[PBEsol] TiTaC2 (R-3m), N substituting for C, 1 in 14: density of states within about 0.4 eV of the Fermi energy = 0.299 states/eV per atom
[PBE] NbHfC₂ (Pmmm), zirconium on the hafnium site, in-plane biaxial strain of +0.8%, (100) orientation (pseudocubic {110}), 1-in-8 substitution: density of states within about 0.4 eV of the Fermi energy = 0.288 states/eV per atom
[PBE] Zr₃HfN₄ (Cmmm): density of states within about 0.4 eV of the Fermi energy = 0.332 states/eV per atom
[LDA] Cu8SbAs3 (Amm2), Sn substituting for As (site 1 of 2), 1 in 6: density of states within about 0.4 eV of the Fermi energy = 0.312 states/eV per atom